La3Rh2Ag2Ge4 (Immm), palladium on the silver site, 1 in every 6 substituted; PET-OMat-S (machine-learned potential); energy of substitution: -1.14 eV
Bi2SSe2 (Pnma), (010) face, 8.1 Å thick; vdW-DF2 (remark: doubtful: it includes the strain energy of another functional's geometry); specific surface energy: 0.26 J m-2
Fe12ZnInGe2 (I4/mmm); r2SCAN meta-GGA; E_f: 0.00 eV atom⁻¹
MoVS3Se (Pmm2), bismuth on the sulfur site (site 2 of 3), 1 in every 12 substituted; rVV10; energy of substitution: 2.00 eV